Computed values

Compound; Space group; Theory; Shear modulus μ [GPa]; Young's modulus of elasticity [GPa]; Transverse contraction ratio; Calculated density [g/cc]; Modulus of hydrostatic compression [GPa]; Universal anisotropy factor AU
monoclinic NiZnSi2O6; C2/c, #15; r2SCAN+U; 63.0; 158; 0.26; 4.26; 97.1; 0.89